Task: estimate the DFT (r2SCAN) result for Zn8SeTe7 [Pmm2] (remark: doubtful).
Answer: extinction coefficient at 589 nm 0.131 and extinction coefficient at 193 nm 2.224

Task: estimate the DFT (LDA) result for α-germanium monosulfide (+3.6% shear strain between [010] and [001]) (remark: doubtful).
Answer: extinction coefficient at 589 nm 1.145

Q: What does RS-DDH give for orthorhombic silicon disulfide [Ibam]?
A: The extinction coefficient at 589 nm is 0.000.

Q: What does r²SCAN+rVV10 give for As4Se2S3 [C2/c] (-1.2% uniaxial strain along [100]) (remark: doubtful)?
A: The extinction coefficient at 589 nm is 0.938.

Task: estimate the DFT (r2SCAN) result for Cd3HgS3Se [P4/mmm] (remark: doubtful: two programs disagree under PBEsol).
Answer: extinction coefficient at 589 nm 0.287

Q: What does DFT (r2SCAN) give for diiron silicide [P-62m] (remark: doubtful: two programs disagree under PBEsol)?
A: The extinction coefficient at 589 nm is 3.717 and the extinction coefficient at 193 nm is 2.122.

Q: What does DFT (PBEsol) give for W4IrPtNi2Al8 [Fmm2] (remark: doubtful: two programs disagree under PBEsol)?
A: The extinction coefficient at 589 nm is 3.501.

Q: What does hybrid DFT (HSE06) give for RbBrI6 [C2/m] (on the lattice of CsBrI6) (remark: doubtful)?
A: The extinction coefficient at 589 nm is 0.015.

Q: What does HLE17 give for SnCdSSe [P2/m] (remark: doubtful)?
A: The extinction coefficient at 589 nm is 1.162.

Task: estimate the DFT (PBEsol) result for CrFeIr2 [P2/m] (remark: doubtful).
Answer: extinction coefficient at 589 nm 5.159 and extinction coefficient at 193 nm 2.521

Q: What does DFT (PBEsol) give for Zr4Ru [R-3m] (remark: doubtful: two programs disagree under PBEsol)?
A: The extinction coefficient at 589 nm is 3.666.

Task: estimate the MS1 result for YLuN2 [P-3m1] (at 16 GPa) (remark: doubtful).
Answer: extinction coefficient at 589 nm 0.876